Computed values

Within DFT (PBE), KLaSn2O6 in Amm2 (-1% biaxial strain in the (010) plane) is found to have a calculated smallest direct gap of 1.810 eV.

Within PBE+D3, Al2PSb in P-4m2 (-2.4% uniaxial strain along [100]) is found to have a calculated smallest direct gap of 0.436 eV.